First-principles data

r2SCAN with semicore states predicts that an O atom (bonded to 3 In and 1 Zn at 2.03 to 2.32 Å) in non-crystalline In–Ga–Zn oxide with [In]:[Ga]:[Zn] = 2:1:2 (defect-free, melt-quenched sample 1) (remark: such values missed their lab check; a learned potential made the glass; the sign means little, as η is near 1) has a ¹⁷O quadrupolar coupling constant C_Q of -1.83 MHz.